According to WC, lanthanum yttrium oxide in Pmn2<sub>1</sub>, no. 31 (remark: doubtful: it includes the strain energy of another functional's geometry) has an energy of mixing from Y2O3 and La2O3 in the Pnma structure of 36.75 meV/atom.